[HSE06+D3(BJ)] Sn4PtS10 (No. 12), isolated sheet, number of layers: 2 (remark: doubtful: differences from other cells or methods may come from unequal k-meshes, smearings or other settings): calculated smallest direct gap = 2.466 eV
[r²SCAN] ScCo2ZnGe2 (No. 164), nickel on the cobalt site (Ni_{Co}), 1 out of 12: density of states within about 0.4 eV of the Fermi level = 0.614 states/eV per atom
[r2SCAN+SOC] YRh4Ga2Al (R-3m), neutral Y vacancy, 32-atom cell: density of states within about 0.4 eV of the Fermi level = 0.244 states/eV per atom
[r²SCAN] CsCl-type CoSi (Pm-3m), Zn substituting for Si, 1 in 16: density of states within about 0.4 eV of the Fermi level = 0.260 states/eV per atom, spin polarisation near the Fermi level = -21.16 %, net spin moment of the cell = 14.11 μB, largest spin moment on one atom = 0.953 μB
[r²SCAN] TaNbRu4Co2 (No. 25): lattice constant a = 3.791 Å, lattice constant b = 3.815 Å, lattice constant c = 7.540 Å
[HSE06] Cs2AgRhF6(1 1 0) (No. 225), thickness t = 6.2 Å: mean distance to the nearest neighbour = 2.199 Å, distance between the film's outermost nuclei = 5.486 Å, shortest distance between two atoms = 1.940 Å
[v2-sregTM] LaYBi (No. 139): density of states within about 0.4 eV of the Fermi level = 0.982 states/eV per atom
[SevenNet-l3i5 (machine-learned potential)] CuGe2P3 (No. 44): formation energy = -0.12 eV/atom
[HSE06] Pb4Se3Te (No. 123): calculated smallest direct gap = 0.528 eV
[LDA] SrO6Br2 (No. 9): calculated widest gap near the Fermi level = 4.271 eV, calculated gap between filled and empty levels = 4.271 eV
[PBEsol] SrRuPF(1 0 0) (No. 129), thickness t = 8.0 Å: work function = 3.65 eV
[PBEsol] IrGe4 (No. 152), sodium on the germanium site (Na_{Ge}) (site 2 of 3), 1 out of 24: substitution energy = 1.39 eV
[r²SCAN] PdNi2Se2 (No. 12), neutral missing palladium atom (v_{Pd}) (site 1 of 3), 40-atom supercell: density of states within about 0.4 eV of the Fermi level = 0.753 states/eV per atom
[AM05] Co2NiPtCu6 (No. 6): magnetic moment = 0.32 μB/atom
[r²SCAN] AgGa2S3I (No. 8), phosphorus on the sulfur site (P_{S}) (next to 2 Ag and 2 Ga), 1 out of 15: net spin moment of the cell = 1 μB, largest spin moment on one atom = 0.310 μB
[PBEsol] Zr3NbGa2C2 (P3m1), neutral C vacancy (next to 6 Zr), 32-atom cell, from the pure elements: formation energy = 2.99 eV